DFT results

Task: estimate the one-shot HSE06 on r2SCAN+rVV10 orbitals and geometries result for a slab model of the monoclinic HfO2 (-101) surface (P21/c, free-standing, 8 cation layers) (with 3 × (O replaced by 2 F) on each face per 35 Å² cell) (remark: not checked against measurements; the k-mesh can miss a band edge).
Answer: ionisation energy (mean of both faces) 9.24 eV, electron affinity (mean of both faces) 3.29 eV and calculated band gap (counting any surface states) 5.95 eV

Task: estimate the r2SCAN+rVV10 result for a slab model of the monoclinic Hf0.5Zr0.5O2 (100) surface (P21/c, free-standing, 6 cation layers) (Hf and Zr in alternate planes, 2×1 cell, bare) (remark: the same calculation in HSE06 missed its lab check; the k-mesh can miss a band edge).
Answer: ionisation energy (from the bulk band edge, mean of both faces) 7.83 eV

Task: estimate the one-shot HSE06 on r2SCAN+rVV10 orbitals and geometries result for a freestanding (110)-oriented tetragonal ZrO2 (P42/nmc) thin film with a thickness of 6 cation layers (indexed on a 3.6 × 3.6 × 5.2 Å cell, at -3% biaxial strain, bare) (remark: not checked against measurements; it may have no barrier to the lower form; only metastable; the k-mesh can miss a band edge).
Answer: ionisation energy (mean of both faces) 8.61 eV, electron affinity (mean of both faces) 3.42 eV and calculated band gap (counting any surface states) 5.19 eV